First-principles data

Crystal & Case & Functional & Remark & log10 γ (reaction probability per gas-phase collision with the surface, no blocking by the layer, 300 °C) \\
\hline
the reaction Ru(C6H6)(chd)* → Ru(chd)* + C6H6* on Ru(0001) precovered with 7.5 CO per nm² & 1.59 nm² cell, chd: 1,3-cyclohexadiene & harmonic transition-state theory on optB88-vdW//rev-vdW-DF2 & the same calculation in rev-vdW-DF2 missed its lab check on clean surfaces' barriers; the path may rise further; any barrier to entering the layer is left out; only an estimate, as no saddle converged; may be too fast, as any rise to the separated fragments isn't counted & 0.0 \\
reaction Rh(EtCp)(cod)* → Rh(cyclo[CH2CH2CHCHCH2CHCHCH])(EtCp)* + H* on Rh(111) precovered with 5.7 CO per nm² & 1.57 nm² cell, cod: 1,5-cyclooctadiene & harmonic transition-state theory on RPBE//rev-vdW-DF2 & the barrier may be too high, as the path starts above the reactants' lowest state; any barrier to entering the layer is left out; may be too fast, as any rise to the separated fragments isn't counted & -14.5 \\